- β-silicon nitride, C interstitial ($\mathrm{C_{i}}$), μ$_{tot}$(q = +4) = 0 μB, μ$_{tot}$(q = +3) = 1 μB: HISS (remark: an unsure charge correction; such values missed their lab check) E$_{em}$ for electron capture at q = +4 (vertical, if radiative) 4.83 eV, vertical photoionisation energy for hole release from charge state +4 1.80 eV